Formula & Symmetry & System & Method & Remark & Result \\
\hline
Ca$_{2}$CuO$_{2}$I & R$\bar{3}$m, No. 166 & - & r²SCAN & without LO-TO splitting & top zone-centre optical mode 645 cm^-1 \\
Ba2RuAlO6 & Fm-3m & - & SevenNet-l3i5 (machine-learned potential) & not the ground state & bulk elastic modulus 159 GPa \\
CaZnAl$_{4}$ & F$\bar{4}$3m, No. 216 & - & PET-OMAD-S (machine-learned potential) & - & average volume per atom 19.2 Å³ per atom \\
Pb$_{4}$Ge$_{3}$Sn & R3m, No. 160 & - & HSE12 & - & DOS near E$_{F}$ (about ±0.2 eV) 0.127 states/eV per atom \\
SiHF3 & Cmc21 & at 3 GPa & HSE06+D3 & without LO-TO splitting & top zone-centre optical mode 2444 cm^-1 \\
Pb$_{2}$AlTaO$_{6}$ & R$\bar{3}$, No. 148 & - & HSE & - & calculated E$_{g}$ 3.75 eV \\
SrMg$_{2}$Sb$_{2}$O$_{8}$ & R$\bar{3}$, No. 148 & fixed SrMg$_{2}$P$_{2}$O$_{8}$ cell & GGA-PBEsol & - & calculated minimum direct band gap 2.355 eV \\
LaGa$_{2}$Al$_{4}$ & Cmmm, No. 65 & - & PET-OMAD-S (machine-learned potential) & without LO-TO splitting & top zone-centre optical mode 282 cm^-1 \\
α-Ta2C & P-3m1 & -0.8% biaxial strain in the (11-20) plane & MACE-MPA-0 (machine-learned potential) & without LO-TO splitting & top zone-centre optical mode 596 cm^-1 \\
NaRb2TlBr6 & R-3 & - & vdW-DF3-opt1 & - & average volume per atom 33.3 Å³ per atom \\
BeTe & F$\bar{4}$3m, No. 216 & - & r²SCAN & - & average volume per atom 22.7 Å³ per atom \\
Ga$_{2}$SbSe & C2/m, No. 12 & - & HSE & - & DOS near E$_{F}$ (about ±0.4 eV) 0.306 states/eV per atom \\